{"compound": "cubic Ca1 Pd2 Sn1", "space_group": "No. 225", "method": "r²SCAN", "density ρ [g/cm³]": 8.12, "E_hull (compound itself excluded from the hull) [meV per atom]": 64, "cohesive energy per atom [eV atom⁻¹]": 4.09, "DOS at the Fermi level [per eV per atom]": 0.44}
{"compound": "hexagonal Gd1 H1 S1", "space_group": "No. 187", "method": "r²SCAN", "average volume per atom [Å^3/atom]": 15.7}
{"compound": "Zr5Pt2In4", "space_group": "Pnnm", "system": "(111) surface", "method": "r²SCAN", "surface energy σ [J/m²]": 1.51}
{"compound": "tetragonal As4 Cd2 Ge1 Si1", "space_group": "No. 82", "method": "r2SCAN+rVV10", "heat of formation [eV atom⁻¹]": -0.16}
{"compound": "LiBaScS3", "space_group": "Cmcm", "method": "r²SCAN", "average volume per atom [Å^3/atom]": 21.8}
{"compound": "half-Heusler HfIrAs", "method": "r²SCAN", "density ρ [g/cm³]": 13.05, "E_hull (compound itself excluded from the hull) [meV per atom]": -50, "cohesive energy per atom [eV atom⁻¹]": 6.45, "DOS at the Fermi level [per eV per atom]": 0.01}
{"compound": "triclinic Nb4 S4 Ti1(001) surface", "space_group": "No. 2", "method": "RPBE", "RPBE adsorption energy of H [eV]": 0.02}
{"compound": "orthorhombic In1 La1 N2(101) surface", "space_group": "No. 62", "method": "r²SCAN", "IP [eV]": 3.77}
{"compound": "Fe3Co2Si3", "space_group": "P63/mcm", "system": "interstitial H", "method": "r²SCAN", "remark": "in a cell of 32 atoms", "binding energy of a single interstitial H atom [eV]": 0.07, "ΔV on adding one H atom [Å³]": -0.1}
{"compound": "cubic Ac1 O1", "space_group": "No. 225", "method": "r²SCAN", "density ρ [g/cm³]": 10.46, "E_hull (compound itself excluded from the hull) [meV per atom]": 214, "cohesive energy per atom [eV atom⁻¹]": 5.97, "DOS at the Fermi level [per eV per atom]": 0.52}
{"compound": "monoclinic Au2 Cu7 Ga2 Ir1 Pt4", "space_group": "No. 10", "method": "r²SCAN", "density ρ [g/cm³]": 14.68, "E_hull (compound itself excluded from the hull) [meV per atom]": 117, "cohesive energy per atom [eV atom⁻¹]": 4.52, "DOS at the Fermi level [per eV per atom]": 0.39}
{"compound": "orthorhombic Mg1 Se2 Zn1", "space_group": "No. 33", "method": "r2SCAN+rVV10", "magnetic moment per atom [Bohr magnetons per atom]": 0.00}
{"compound": "monoclinic Ba3 K1 Na5 O6", "space_group": "No. 11", "method": "r2SCAN+rVV10", "bulk modulus B0 [GPa]": 58}
{"compound": "Zn3(BO3)F3", "space_group": "P63/m", "method": "r²SCAN", "density ρ [g/cm³]": 4.80, "E_hull (compound itself excluded from the hull) [meV per atom]": 3, "cohesive energy per atom [eV atom⁻¹]": 4.50}
{"compound": "orthorhombic Co4 K1 Na3 Ni8 O16", "space_group": "No. 65", "method": "r2SCAN+U+rVV10", "heat of formation [eV atom⁻¹]": -1.32}
{"compound": "orthorhombic C2 Cs1 O4 Rb1(110) surface", "space_group": "No. 26", "system": "terminated at a different atomic plane", "method": "r2SCAN+rVV10", "remark": "may be polar", "surface energy σ [J/m²]": 0.92}
{"compound": "HoAsO4", "space_group": "I41/a", "method": "r2SCAN+rVV10", "DOS effective mass of electrons mde [m₀]": 0.46, "m*_DOS,h [m₀]": 7.07, "smallest vertical gap to the next band up among states near the conduction band edge [eV]": 1.60, "minimum directional electron effective mass [m₀]": 0.46, "m*e along the heaviest axis [m₀]": 0.51, "magnitude of the exchange splitting of the conduction band edge [eV]": 0.00}
{"compound": "Rb3Rh2I9", "space_group": "P63/mmc", "system": "start: r²SCAN", "method": "GW (G₀W₀@r2SCAN)", "calculated band gap Eg [eV]": 2.39}
{"compound": "WTc4CoIr2", "space_group": "Amm2", "method": "r²SCAN", "bulk modulus B0 [GPa]": 313}
{"compound": "triclinic Ca1 H2 O8 S2(011) surface", "space_group": "No. 2", "method": "r2SCAN+rVV10", "surface energy σ [J/m²]": 0.30}
{"compound": "triclinic Ni9 Si1", "space_group": "No. 2", "method": "r²SCAN", "current spin polarization (I_maj − I_min)/(I_maj + I_min) [%]": 61, "minimum plasma frequency over all directions [eV]": 4.38, "max. eigenvalue of the ωp tensor [eV]": 4.89, "resistivity–MFP product [10⁻¹⁶ Ω m²]": 8.7, "ρλ along the best axis [10⁻¹⁶ Ω m²]": 7.6, "resistivity scaling figure of merit ρ0 × λ (worst axis) [10⁻¹⁶ Ω m²]": 10.1}
{"compound": "tetragonal pentaniobium trisilicide(112) surface", "space_group": "No. 140", "method": "r²SCAN", "vacuum work function [eV]": 3.66}
{"compound": "trigonal Au1 Cu1 P2 Zr1", "space_group": "No. 156", "method": "r²SCAN", "average volume per atom [Å^3/atom]": 17.0}
{"compound": "orthorhombic H2 O2 Zn2", "space_group": "No. 36", "method": "an optimally tuned hybrid (PBE-based, with a spin-orbit correction)", "calculated direct–fundamental bandgap difference (optimally tuned hybrid functional) [eV]": 0.34}
{"compound": "Th2SiTe2", "space_group": "P-3m1", "method": "r2SCAN+D4", "bulk modulus B0 [GPa]": 28}
{"compound": "hexagonal Ni2 Si1 Zr1", "space_group": "No. 194", "method": "r²SCAN", "vF (rms) [10⁵ m/s]": 3.21, "Drude plasma frequency for E ∥ a [eV]": 4.02, "ħω_p,b [eV]": 4.02, "ωp,c [eV]": 2.06}
{"compound": "GdO", "space_group": "P3m1", "method": "r2SCAN+rVV10", "remark": "the magnetic order is undecided", "magnetic moment per atom [Bohr magnetons per atom]": 1.38}
{"compound": "V3O4", "space_group": "Fd-3m", "method": "r²SCAN", "G [GPa]": 60, "Young's modulus [GPa]": 164}
{"compound": "Sr3Si2As4", "space_group": "C2/c", "method": "r2SCAN+rVV10", "heat of formation [eV atom⁻¹]": -1.01}
{"compound": "cubic cesium titanium(IV) iodide", "method": "HSE06 with spin-orbit coupling", "offset of the lowest direct bandgap above the fundamental bandgap (HSE06 hybrid functional with spin–orbit interaction) [eV]": 0.05, "HSE06 band gap reduction due to spin-orbit coupling [eV]": 0.16}
{"compound": "tetragonal Al17 Pt9 Zn1", "space_group": "No. 119", "method": "r²SCAN", "density ρ [g/cm³]": 8.18, "E_hull (compound itself excluded from the hull) [meV per atom]": 18, "cohesive energy per atom [eV atom⁻¹]": 5.14, "DOS at the Fermi level [per eV per atom]": 0.41}
{"compound": "tetragonal Ru1 Ta4", "space_group": "No. 87", "method": "r²SCAN", "heat of formation [eV atom⁻¹]": -0.26}